Calculated properties

Calculations on Al$_6$AsSb$_5$ [No. 156] with TASK yield a directionally averaged hole effective mass (harmonic mean) of 0.257 mₑ. Calculations on AuCl$_3$K$_4$ [No. 221] with EV93 yield a directionally averaged hole effective mass (harmonic mean) of 3.202 mₑ. Calculations on BaCaOS [No. 186] with AK13 (remark: doubtful) yield a directionally averaged hole effective mass (harmonic mean) of 4.747 mₑ. Calculations on Hg$_2$Pb$_2$Te$_7$Zn$_3$ [No. 160] with r2SCAN yield a directionally averaged hole effective mass (harmonic mean) of 0.501 mₑ. With vdW-DF2, we obtain for In2TeS4 [C2/m] (remark: doubtful) a directionally averaged hole effective mass (harmonic mean) of 0.854 mₑ. With r2SCAN, we obtain for LiIn2BiI6 [R3] a directionally averaged hole effective mass (harmonic mean) of 0.756 mₑ. With PBEsol+SOC, we obtain for MgSnTe$_2$ [No. 156] a directionally averaged hole effective mass (harmonic mean) of 0.432 mₑ. Calculations on Cu$_2$LuO$_2$S$_2$Sc [No. 99] with PBEsol yield a directionally averaged hole effective mass (harmonic mean) of 0.697 mₑ, a second-order elastic constant C$_{11}$ of 214.2 GPa, a second-order elastic constant C$_{12}$ of 70.89 GPa, a second-order elastic constant C$_{13}$ of 68.51 GPa and a second-order elastic constant C$_{33}$ of 138.7 GPa. Calculations on Ga$_4$GeS$_2$Si [No. 82] with r2SCAN (remark: doubtful) yield a directionally averaged hole effective mass (harmonic mean) of 0.384 mₑ. With r2SCAN, we obtain for AlScGe2O7 [C2] a directionally averaged hole effective mass (harmonic mean) of 3.431 mₑ. Calculations on MgRhTiTl [No. 216] with GLLB-SC (remark: doubtful) yield a directionally averaged hole effective mass (harmonic mean) of 1.116 mₑ. Calculations on AlCaOP [No. 186] with mBJ yield a directionally averaged hole effective mass (harmonic mean) of 0.502 mₑ.